DFT results

zinc-blende aluminum arsenide (space group F-43m), oxygen at the arsenic position
functional: HSE
remark: a charge may not be stable; this method missed its lab check on levels
luminescence band width at 300 K for capture of a hole by the defect with charge 0: 0.40 eV

2H-tungsten disulfide, iridium at the tungsten position
functional: HSE
luminescence band width at 300 K for capture of an electron by the defect with charge 0: 0.22 eV

2H-WSe2 (space group P63/mmc), Ru on W's site
functional: DD-RSH-CAM
luminescence band width at 300 K for capture of an electron by the defect with charge +1: 0.22 eV

ordered In0.75Al0.25As (space group P-43m), interstitial molybdenum atom, an ordered alloy
functional: DD-RSH-CAM
remark: a lower state may be missing; a charge may not be stable; this method missed its lab check on levels
luminescence band width at 300 K for capture of an electron by the defect with charge +3: 0.22 eV